Computed values

r²SCAN predicts that Er2SiO5 [C2/c] has a formation energy per atom of -3.66 eV/atom.
r²SCAN gives Ru3Si [Pnma, no. 62] a formation energy per atom of -0.16 eV/atom.
DFT-LDA predicts that MoB4 [R-3m, no. 166] has a formation energy per atom of -0.25 eV/atom.
r²SCAN predicts that Ca2NiPdGe2 [P-4m2, no. 115] has a formation energy per atom of -0.62 eV/atom.
r2SCAN+rVV10 gives Nb3Te2 [I4/mmm] a formation energy per atom of -0.42 eV/atom.
r²SCAN predicts that Pd8CuAg5Hg2 [P4/mmm, no. 123] has a formation energy per atom of -0.12 eV/atom.
r²SCAN gives α-Bi2Ti4O11 a formation energy per atom of -2.75 eV/atom.
r²SCAN predicts that Cu6As2Se [P4/nmm, no. 129] has a formation energy per atom of -0.01 eV/atom.
r²SCAN predicts that Na15In(CN2)8 [Cm, no. 8] (spin polarisation off) has a formation energy per atom of -0.51 eV/atom.
r2SCAN+rVV10 predicts that KLiAgSbS4 [P-421m, no. 113] has a formation energy per atom of -0.76 eV/atom.
r2SCAN+rVV10 gives KAlTa4Te4 [C222, no. 21] a formation energy per atom of -0.52 eV/atom.
r²SCAN predicts that CoAu3Sb8 [R-3, no. 148] has a formation energy per atom of -0.07 eV/atom.
r²SCAN gives KNa3GeNb2TeO12 [R3, no. 146] a formation energy per atom of -2.17 eV/atom.
r²SCAN predicts that ordered TiGe0.5Si1.5 [C2, no. 5] has a formation energy per atom of -0.47 eV/atom.
r2SCAN+rVV10 gives Ca2SeS [R3m] a formation energy per atom of -2.38 eV/atom.
r²SCAN predicts that KSc4As3Te2 [R-3m, no. 166] has a formation energy per atom of -1.51 eV/atom.
r2SCANh gives MgMnFeH6 [F-43m, no. 216] a formation energy per atom of -0.21 eV/atom.
r2SCANh gives Bi23AuAl8O48 [Pm, no. 6] a formation energy per atom of -1.65 eV/atom.
r²SCAN predicts that Ca15Rh(O2)16 [C2, no. 5] has a formation energy per atom of -1.96 eV/atom.
r2SCAN+rVV10 predicts that Na3HI2 [Pnma, no. 62] has a formation energy per atom of -1.04 eV/atom.
r²SCAN predicts that ordered Ba0.5Sr0.5WO4 [I-4, no. 82] has a formation energy per atom of -2.87 eV/atom.
r²SCAN gives LuGe2 [Cmcm] a formation energy per atom of -0.59 eV/atom.
r²SCAN predicts that GaTi4Ge3Te4 [P-42m] has a formation energy per atom of -0.60 eV/atom.
r2SCAN+rVV10 gives Li2PaCl6 [P-31c, no. 163] a formation energy per atom of -2.20 eV/atom.
r²SCAN predicts that IrAlSi [F-43m, no. 216] has a formation energy per atom of -0.67 eV/atom.
DFT-LDA predicts that Ni3Ge2Sb [P6/mmm, no. 191] has a formation energy per atom of -0.28 eV/atom.
r2SCAN+rVV10 gives Pb3HfO8 [P2, no. 3] a formation energy per atom of -1.72 eV/atom.
r²SCAN predicts that ordered Na0.25Li0.75MgSbO4 [C2, no. 5] has a formation energy per atom of -2.16 eV/atom.
r²SCAN predicts that Sc7Hg4B12 [R-3m, no. 166] has a formation energy per atom of -0.73 eV/atom.
r2SCAN+rVV10 gives MoB2S4 [P-6] a formation energy per atom of -0.67 eV/atom.
r²SCAN predicts that MnRh2GaAl3 [R3m, no. 160] has a formation energy per atom of -0.75 eV/atom.
r2SCAN+rVV10 gives Cs7Zn12InSe16 [P1, no. 1] a formation energy per atom of -1.02 eV/atom.